DFT results

## adsorbed CF₄ on the O-terminated TiN(111) surface, where O fully occupies the next N layer and every third O carries one H, intact molecule, surface coverage 1.08 nm^-2
rev-vdW-DF2 results
remark: not checked against measurements; an idealized termination
adsorption energy (negative if bound): -0.21 eV

## PF₃ adsorbed on the Al-terminated RuAl(100) surface
RPBE//rev-vdW-DF2 results
remark: the same calculation in rev-vdW-DF2 missed its lab check; an adsorbate has partly split; some starts fell apart, so it may be short-lived
adsorption energy E_ads (negative = bound): -1.28 eV
energy of formation from HF(g), PH₃(g) and H₂(g): -2.29 eV

## CH₃ on clean Mo(110), intact molecule, surface coverage 0.89 nm^-2
RPBE results
remark: the same calculation in r2SCAN+rVV10 missed its lab check
adsorption energy (negative if bound): -2.07 eV

## C5Me5H adsorbed on α-cristobalite SiO2(101) with 4.9 single silanols per nm², intact molecule, surface coverage 0.61 nm^-2
HSE06-D3//r²SCAN+rVV10 results
remark: the same calculation in r2SCAN+rVV10 missed its lab check
adsorption energy (negative if bound): -0.92 eV

## HfCl4 adsorbed on bare Co(0001), coverage 1.19 per nm², intact
vdW-DF2 results
remark: the same calculation in r2SCAN+rVV10 missed its lab check
adsorption energy (negative if bound): -0.71 eV

## H₂O adsorbed on OH-terminated 4H-SiC(0001), with one OH on each top Si atom, intact molecule, surface coverage 1.02 nm^-2
RPA+rSE@PBEsol//r²SCAN+rVV10 results
remark: not checked against measurements; an idealized termination
adsorption energy (negative if bound): -0.44 eV

## butanal adsorbed on bare Ru(0001), intact molecule, surface coverage 0.99 nm^-2
r²SCAN+rVV10 results
remark: this method missed its lab check
adsorption energy (negative if bound): -1.67 eV

## atomic Cl adsorbed on a free monolayer of WSe₂, surface concentration 0.66E14 cm-2
HSE06-D3//r²SCAN+rVV10 results
remark: not checked against measurements
adsorption energy (negative if bound): -0.95 eV
E_ads (vs. ½ Cl₂): 0.36 eV

## CO₂/Rh(111)
RPBE//rev-vdW-DF2 results
remark: the same calculation in rev-vdW-DF2 missed its lab check
adsorption energy E_ads (negative = bound): 0.11 eV
energy of formation from H₂O(g), CH₄(g) and H₂(g): 2.12 eV

## tBuCOOH adsorbed on β-Si3N4(0001) with 6.0 F and 6.0 NH per nm², coverage 0.67 per nm², intact
r²SCAN+rVV10 results
remark: not checked against measurements
adsorption energy (negative if bound): -0.81 eV

## tmeda adsorbed on Ni/Si-terminated NiSi(010) (axes b < a < c), tmeda: tetramethylethylenediamine
optB88-vdW//rev-vdW-DF2 results
remark: the same calculation in rev-vdW-DF2 missed its lab check
adsorption energy E_ads (negative = bound): -1.57 eV
energy of formation from CH₄(g), NH₃(g) and H₂(g): 4.14 eV

## SiH₄ on Si(111) terminated by one H atom per surface Si atom, intact molecule, surface coverage 0.87 nm^-2
rev-vdW-DF2//r²SCAN+rVV10 results
remark: not checked against measurements
adsorption energy (negative if bound): -0.14 eV

## SiMe3(NMe2) adsorbed on hydroxylated monoclinic HfO2(001), with 7.6 bridging OH per nm², intact molecule, surface coverage 0.95 nm^-2
r²SCAN+rVV10 results
remark: not checked against measurements
adsorption energy (negative if bound): -0.98 eV

## N₂O on clean Ti(0001), intact molecule, surface coverage 0.84 nm^-2
rev-vdW-DF2 results
remark: the same calculation in r2SCAN+rVV10 missed its lab check; the program warned about an electronic state; at best metastable, as a reacted form is lower in r2SCAN+rVV10
adsorption energy (negative if bound): -4.80 eV

## SiF(CH3)3 adsorbed on Ir(111)
rev-vdW-DF2 results
remark: this method missed its lab check
adsorption energy E_ads (negative = bound): -0.41 eV
ΔE_form (ref. CH₄(g), SiH₄(g), HF(g), H₂(g)): -1.12 eV

## SiBr3I adsorbed on Si-terminated ZrSi2(021) (axes c < a < b)
optB88-vdW//rev-vdW-DF2 results
remark: the same calculation in rev-vdW-DF2 missed its lab check
adsorption energy E_ads (negative = bound): -0.86 eV
ΔE_form (ref. HBr(g), SiH₄(g), HI(g), H₂(g)): -3.85 eV

## Hf(NMe2)4 adsorbed on bare Si0.5Ge0.5(100), with buckled dimers (p(2×2)), coverage 0.82 per nm², intact
rev-vdW-DF2//r²SCAN+rVV10 results
remark: the same calculation in r2SCAN+rVV10 missed its lab check; one random arrangement of the alloy; a bond of the surface opens
adsorption energy (negative if bound): -3.53 eV

## HfCl₄ adsorption on fluorinated rutile-phase TiO₂(110) (5.2 F_t and 5.2 F_br per nm²), intact molecule, surface coverage 0.87 nm^-2
RPA@PBEsol//r²SCAN+rVV10 results
remark: not checked against measurements; depends on the slab's thickness; the surface is metastable, as it has a lower form
adsorption energy (negative if bound): -0.54 eV

## Si-terminated HfSi(210) slab with CH₃ adsorbed (bulk axes b < c < a)
rev-vdW-DF2 results
remark: this method missed its lab check
adsorption energy E_ads (negative = bound): -1.97 eV
energy of formation from CH₄(g) and H₂(g): 0.49 eV

## SiHF₃ adsorbate on a Mo/Si-terminated (110) slab of tetragonal MoSi₂
optB88-vdW//rev-vdW-DF2 results
remark: the same calculation in rev-vdW-DF2 missed its lab check
adsorption energy E_ads (negative = bound): -1.06 eV
energy of formation from HF(g), SiH₄(g) and H₂(g): -5.13 eV

## imidazole adsorbed on bare RuO2(110), intact molecule, surface coverage 0.85 nm^-2
r²SCAN+rVV10 results
remark: this method missed its lab check; the slab's magnetism is unchecked; the slab's magnetism is probably much exaggerated
adsorption energy (negative if bound): -2.22 eV

## N₂ adsorbate on a Si/Ti-terminated (131) slab of C54-type TiSi₂ (bulk axes a < b < c)
optB88-vdW//rev-vdW-DF2 results
remark: the same calculation in rev-vdW-DF2 missed its lab check
adsorption energy E_ads (negative = bound): -0.82 eV
energy of formation from NH₃(g) and H₂(g): 0.73 eV

## SiH₂I₂(ads) on PtSi(011) (b < a < c setting) with outermost Si layer
RPBE//rev-vdW-DF2 results
remark: the same calculation in rev-vdW-DF2 missed its lab check
adsorption energy E_ads (negative = bound): 0.29 eV
energy of formation from HI(g), SiH₄(g) and H₂(g): -0.94 eV

## SiCl₃F/t-WSi₂(112) (Si-terminated)
RPBE//rev-vdW-DF2 results
remark: the same calculation in rev-vdW-DF2 missed its lab check
adsorption energy E_ads (negative = bound): 0.22 eV
ΔE_form (ref. HF(g), SiH₄(g), HCl(g), H₂(g)): -2.99 eV